Calculated properties

Crystal, Space group, System, Method, Remark, Result
diamond cubic Si, -, "Al_Si defect, charge -1, defect conc. 1E20 cm-3, w/o free-carrier scattering", PBEsol (partly with r2SCAN force constants) + T-matrix and Boltzmann transport, the same calculation in r2SCAN missed its lab check on dopants that give free carriers, "κL (300 K, defect mass perturbation only) 131 W/m-K; lattice thermal conductivity at 300 K with defect scattering from force-constant changes only 107 W/m-K"
shorted metal-ferroelectric-metal structure of Pca2_1 Hf0.5Zr0.5O2(001) with W(110) as top and bottom electrodes, -, "8 cation planes thick, ordered alloy, bcc W strained to fit the film, abrupt single-domain model, polarization counted from cubic fluorite, with Y in place of all the outermost cations and 1/2 O removed for each outermost cation at its top interface, polarized away from the top interface, at the interface that the polarization points toward", r2SCAN+rVV10, not checked against measurements, "number of contacts from film Hf to electrode W, normalized by interface area 13.9 per nm²; closest Hf(film)···W(electrode) contact 2.87 Å; average contact length d_avg from hafnium in the film to tungsten in the electrode 3.26 Å"
an O vacancy in amorphous In-Ga oxide (In:Ga = 1:5), -, "180-atom sample no. 6, Fermi level at the conduction band minimum, against ½O2", hybrid DFT (HSE06), a learned potential made the glass; not checked against measurements; corrected for the glass's own relaxation, ΔEf(min) + ΔEm(long-range) for charge state +2 4.70 eV
an isolated pair of neutral Be and Tl atoms, -, "lowest electronic state found, positive if the Tl end is positive", scalar-relativistic r2SCAN, -, net electric dipole at a pair distance of 1 Å 0.34 D; net electric dipole at a pair distance of 1.1 Å 0.57 D; net electric dipole at a pair distance of 1.2 Å 0.71 D; net electric dipole at a pair distance of 1.3 Å 0.76 D; net electric dipole at a pair distance of 1.4 Å 0.72 D; net electric dipole at a pair distance of 1.5 Å 0.63 D
cristobalite-like GeSe2, No. 122, Sb_Se defect, hybrid DFT (HSE06), not checked against measurements, "maximum stable charge state, q_max 1 e; lowest stable charge state -1 e"
WSi2, No. 139, "(001) slab, C11b structure, 15.6 Å slab, Si-terminated on both sides, cleaved at the 1.32 Å interlayer spacing, relaxed in a 1×1 cell, topmost Si atom", DFT (r2SCAN), -, outward displacement from the ideal bulk position -0.07 Å; lateral displacement relative to the bulk-terminated position 0.00 Å; net Bader charge -0.09 e; closest Si–Si separation 2.515 Å
gas-phase dissociative ionization e⁻ + Ni(CO)3(py) → Ni(CO)2(py)⁺ + CO + 2 e⁻, -, py: pyridine, B2GP-PLYP-D3(BJ)//ωB97X-D3(BJ), not checked against measurements; the double hybrid and the other functionals disagree, thermochemical onset at 0 K 9.54 eV
underdense amorphous InGaZnO4 of density 4.75 g/cm³, -, "O atom (bonded to 1 Ga and 2 Zn at 1.83 to 2.04 Å), non-defective cell, melt-quench realization 7", HSE06 on r2SCAN geometries, such values missed their lab check; a learned potential made the glass, ¹⁷O NMR quadrupolar coupling parameter C_Q 4.66 MHz
O vacancy in amorphous In–Ga–Zn–O with a cation ratio In:Ga:Zn of 3:1:2, -, "168-atom supercell, sample 7", DFT (r2SCAN), a learned potential made the glass; not checked against measurements, "long-range migration barrier from the lowest-energy site, charge state +2 1.52 eV"
amorphous In-Ga-Zn-O (In:Ga:Zn = 10:1:1), -, "In atom (bonded to 5 O at 2.06 to 2.21 Å) (the 2nd highest in coupling of 3 such), non-defective cell, melt-quench realization 1", HSE06 on r2SCAN geometries, "such values missed their lab check, which had only other elements; a learned potential made the glass", indium-115 quadrupolar coupling C_Q -189 MHz
gaseous As2, -, name: diarsenic, PBE0-D3(BJ)//ωB97X-D3(BJ), not checked against measurements, EA_v 0.81 eV; EA (adiabatic) 0.97 eV; anion vertical detachment energy 1.03 eV
transition state in the aqueous cleavage of the In-N bond of In(OH)F(H2O)-NHIn(OH)2(H2O) (a cluster model of InN) by OH⁻, -, "3 further explicit waters, etchant at 1 mol/L, hydrolysis; at this point: In-N breaks", ωB97M-V/SMD//B3LYP-D4, -, In–N(leaving group) Wiberg bond index 0.09; intrinsic atomic orbital (IAO) charge on the In center 1.58 e; partial charge on the leaving nitrogen from intrinsic atomic orbital analysis -1.03 e
"single Co atom on free-standing monolayer 1H-WSe2 with a V_WSe3 vacancy complex (one W and three neighbouring Se, cut from the upper face)", -, -, RPBE on r2SCAN+rVV10 geometries, not checked against measurements; assumes that the spin changes freely; leaving the opening costs more; this method shows no barrier at that structure, "Ea for penetration of the sheet from below, from the landing site -0.06 eV"
(2×1)-O/Mo(110) with 1/2 ML of O at 3-fold sites, -, "reaction Hf(NMe2)4 → HfC6H18N3* + C2H6N* (Hf(NMe2)4 = tetrakis(dimethylamido)hafnium), surface cell area 1.12 nm²", r2SCAN+rVV10, not checked against measurements, "reaction energy from the separated reactants to the adsorbed products, with the surface annealed -3.51 eV"
RuSi, No. 221, "(110) antiphase boundary, displacement vector 1/2[1-11], after lateral displacement from the ideal structure", PBEsol on r2SCAN geometries, the same calculation in r2SCAN missed its lab check, fault energy per unit area 337 mJ/m²
gaseous NbCl, -, name: niobium monochloride, CCSD(T)//ωB97X-D3(BJ), not checked against measurements, ionization energy without geometry relaxation 7.39 eV; adiabatic ionization energy 7.14 eV; EA_v 1.13 eV